DFT results

With r²SCAN, we obtain for Y4IrAg (space group F-43m) (remark: metallic, and in good metals electrons carry most of the heat) a ratio of bulk to shear moduli (K/G) of 2.60, a longitudinal speed of sound of 3.72 km s⁻¹, a transverse acoustic velocity of 1.87 km s⁻¹, a Debye sound velocity v_D of 2.10 km s⁻¹, a T_Debye of 212 K and a minimum phonon thermal conductivity of 0.48 W/m·K.

Calculations on Fe3Ni3Rh2 (space group Pmmm) with r²SCAN yield an interband imaginary permittivity ε″ at 0.5 eV of 43, an interband imaginary permittivity ε″ at 0.75 eV of 33, an interband imaginary permittivity ε″ at 1 eV of 35, an interband imaginary permittivity ε″ at 1.25 eV of 32, an interband imaginary permittivity ε″ at 1.5 eV of 34 and an interband imaginary permittivity ε″ at 2 eV of 32.

With r²SCAN, we obtain for Sr2Rh12Si7 (space group P-6) (remark: metallic, and in good metals electrons carry most of the heat) a ratio of bulk to shear moduli (K/G) of 2.39, a longitudinal speed of sound of 5.83 km s⁻¹, a transverse acoustic velocity of 3.02 km s⁻¹, a Debye sound velocity v_D of 3.38 km s⁻¹, a T_Debye of 408 K and a minimum phonon thermal conductivity of 1.1 W/m·K.

With r²SCAN, we obtain for the 119Sn Mössbauer spectrum of Y3FeGa3Sn2 (space group P-62m) a δ_IS (Sn, rel. to CaSnO3 or SnO2) of 1.86 mm/s.